LDA run on CaZnO2 (space group C2/m, No. 12) finished: minimum optical phonon frequency ω_min at the Γ point (imaginary modes negative) = -103.1 cm^-1